DFT results

an isolated slab with 6 metal-atom layers built from bulk P42/nmc ZrO₂ in the (101) orientation ((hkl) referred to 3.6 × 3.6 × 5.2 Å, 2 H₂O taken up on each face, 1 Sr-for-Zr substitution and 1 O vacancy per 45 Å² cell, dopants in the middle layers) was studied in r2SCAN+rVV10 (remark: not checked against measurements), where its average effective coordination number of Sr equals 7.9, its ⟨d_bond⟩ of Sr equals 2.466 Å, its mean Sr Bader charge equals 1.59 e, its minimum distance between Sr and the oxygen vacancy equals 4.09 Å and its mean change in the vectors of bonds distant from the dopant sites equals 0.14 Å.